- Li2PtI6 [R-3]: optB86b-vdW magnetic moment 0.00 μB/atom
- Ba₃(AsO₄)As [R3m, No. 160]: r2SCAN+rVV10 magnetic moment 0.00 μB/atom